formula & space group & case & theory & result \\
\hline
Ag2AlBiSe4 & Pmn2_1 & - & r2SCAN+rVV10 & per-atom electron population of the occupied Ag(4d) states 9.9; VBM-referenced center of mass of the occupied Ag 4d partial DOS -3.16 eV; per-atom electron population of the occupied Bi(6s) states 1.9; VBM-referenced center of mass of the occupied Bi 6s partial DOS -10.72 eV; per-atom electron population of the occupied Bi(6p) states 2.3; per-atom electron population of the occupied Al(3p) states 1.7 \\
Sr6Sn2Ge & P-62m & 119Sn Mössbauer spectrum & DFT (r2SCAN) & isomer shift (IS) at the Sn site relative to CaSnO3 or SnO2 1.84 mm/s; quadrupolar splitting for Sn -0.31 mm/s; zz component of the Sn electric-field-gradient tensor in its principal axis system 3.72 ×10²¹ V/m²; electric field gradient asymmetry η at the tin nucleus 0.00 \\
AuNi4Zn3 & Pmma & - & DFT (r2SCAN) & DOS at the Fermi level 0.45 per eV per atom \\
C12H17NO2S4 & P-1 & - & r2SCAN+SOC & magnitude of the valence-band spin splitting 0.00 meV; α (VB spin splitting) 0.00 eV Å; spin-splitting energy ΔE (CB) 0.00 meV; conduction band spin splitting parameter α_c 0.00 eV Å \\
BF4In & Pnma & - & DFT (r2SCAN) & elastic constant C11 27.1 GPa; elastic constant C12 21.9 GPa; elastic constant C13 12.6 GPa; elastic constant C22 26.3 GPa; elastic constant C23 11.8 GPa; elastic constant C33 25.0 GPa \\
LiBiF4 & I41/a & - & DFT (r2SCAN) & elastic constant C11 105 GPa; elastic constant C12 55.7 GPa; elastic constant C13 63.6 GPa; elastic constant C33 143 GPa; elastic constant C44 31.3 GPa; elastic constant C66 23.5 GPa \\
LiSr8 & I4/mmm & - & DFT (r2SCAN) & average Bader volume of Li 6.3 Å^3; average Bader volume of Sr 54.4 Å^3 \\
Cl4I2Rb2Se & I4/m & - & r2SCAN+rVV10 & electron density-of-states effective mass 1.1 m0; electron effective density of states (Nc) at 300 K 2.9e+19 cm^-3; energy distance from the lowest conduction band to the next 1.22 eV; hole effective mass m_h* 1.6 m0; hole density-of-states effective mass 2.5 m0; valence-band effective DOS at 300 K 9.9e+19 cm^-3 \\